[r²SCAN] InMo3S3 (space group No. 176): enthalpy of formation = -0.61 eV atom⁻¹